Calculated properties

compound & space group & method & HISS-predicted energy gap [eV] & calculated smallest vertical gap relative to the band gap E$_g$, both from HISS [eV] \\
\hline
LaAgZnAs2 & P3m1 & HISS & 0.92 & 0.15 \\